Simulation summary

Q: What does HSEsol give for KTlBiF6 [Pmmm]?
A: The E_form is -2.36 eV atom⁻¹.

Task: estimate the DFT-HSE06 result for cubic AgF6Nb [Fm-3m].
Answer: calculated min. direct gap 4.53 eV